| formula | case | theory | remark | absolute electrostatic potential energy difference between the vacuum regions on either side of the slab [eV] |
|---|---|---|---|---|
| free-standing TiO₂(110) (α-PbO₂-type parent phase, Pbcn, No. 60, thickness of 4 cation layers) | reference cell for hkl: 4.5 × 5.5 × 4.9 Å, adsorbate loading per face: 2 H₂O per 35 Å² | r2SCAN on r2SCAN+rVV10 geometries | not checked against measurements; sensitive to the arrangement of H | 0.01 |
| free-standing ZrO₂ slab (parent phase: non-polar orthorhombic Pbcn, orientation: (100), cation layers: 6) | indexed with a = 5.0 Å, b = 5.6 Å, c = 5.2 Å, 1 × (O → NH) per 29 Å² on each surface | HSE06 on r2SCAN+rVV10 geometries | not checked against measurements; the Pbcn crystal isn't quite a minimum; it may have no barrier to the lower form; sensitive to the arrangement of H; only metastable | 0.00 |